Simulation summary

Formula, Functional, Remark, Result
a single Ag adatom on Cu(110) under 3% of biaxial tension, r2SCAN+rVV10, -, "d_min(adatom–Cu) at the saddle point of the lowest-energy hopping path 2.47 angstrom; Δz from the clean surface's topmost atom, at the saddle point of the hop with the lowest activation energy 1.36 angstrom; Bader charge at the transition state for the most favourable hop -0.03 e; absolute Hirshfeld spin moment of the adatom at the saddle point of the easiest hop 0.00 Bohr magnetons"
"single Co adatom on Cu(1 ML, pseudomorphic)/Pt(111)", r2SCAN+rVV10, it's partly embedded in the top layer; the added element's arrangement is assumed, shortest distance to an Cu atom at the most stable adsorption site 2.32 angstrom; height above the topmost atom of the clean surface at the most stable adsorption site 0.94 angstrom; Bader charge in the ground-state adsorption site 0.27 e; magnitude of the Hirshfeld atomic spin population N↑ − N↓ of the adatom at the minimum-energy site 2.24 Bohr magnetons